First-principles data

Calculations on LiPtGa (P6$_{3}$/mmc, no. 194) (on the lattice of ZrPtGa) with HSE06 (remark: without LO-TO splitting) yield an ω$_{max}$(Γ) of 321 cm⁻¹.

Calculations on Mg2CuInS4 (I-42m) with PBEsol (remark: without LO-TO splitting) yield an ω$_{max}$(Γ) of 352 cm⁻¹.

Calculations on SnO (Pmn2$_{1}$, no. 31) (+1.2% shear strain between [100] and [001]) with LDA (remark: without LO-TO splitting) yield an ω$_{max}$(Γ) of 480 cm⁻¹.

Calculations on SrCu$_{3}$ (R$\bar{3}$m, no. 166) with PBEsol (remark: without LO-TO splitting) yield an ω$_{max}$(Γ) of 239 cm⁻¹.